DFT results

GeO₄Ti (space group Immm, orthorhombic) was studied in r²SCAN+rVV10 (remark: doubtful: it includes the strain energy of another functional's geometry), where its TiO₂–GeO₂ mixing energy (I4/mmm endmembers as reference) equals -5.377 meV/atom.